Q: What does DFT (PBEsol) give for the band of the O-C stretch of CH2 bonded to C and O (mixed with the C-C stretch of CH3 bonded to C; the 3rd highest in wavenumber of 3 such; one mode per cell) at the reacting site after the step O-H* + Hf(OEt)4 → O-Hf(OEt)3* + EtOH on SiO₂(101) (α-cristobalite, 4.9 single silanols/nm²) (computational cell 1.6 nm² in area) (remark: not checked against measurements; the product may have lower forms; rough, from few k-points)?
A: The infrared intensity (per cell, summed over both in-plane directions) is 160 km/mol.